HSE06 gives CdNi₂O₄ (I4₁/amd, tetragonal) (remark: the magnetic order is undecided) a largest atomic moment of 0.90 μB, a magnetisation of 0.00 T and a lead of parallel spins over the best other order of -0.8 meV per magnetic atom.
r²SCAN predicts that NbZnAl2 (P4/mmm) has a volume of 15.3 Å³/atom.
r2SCAN+rVV10 gives CdZn7P16 (C2) a volume of 19.9 Å³/atom.
r²SCAN predicts that Pb₁₂Ti₁₁MoO₃₅F (P4mm, tetragonal) has a density of 7.84 g/cm³, an energy above competing phases of 22 meV/atom, a cohesive energy of 5.67 eV/atom and a states at Fermi level of 0.00 per eV per atom.
PBEsol predicts that NdNiGe (I4₁md, tetragonal) has a volume of 19.6 Å³/atom.
r²SCAN predicts that Ni2CuSi (P4/mmm) has a shear modulus of 57.8 GPa and a Young's modulus of 158 GPa.
vdW-DF-cx predicts that Cs₂La₂Te₃ (R3̄m, rhombohedral) has a computed band gap of 0.00 eV.
r2SCAN+rVV10 gives LiCaYMg₃N₄ (P1, triclinic) a formation energy of -1.12 eV/atom.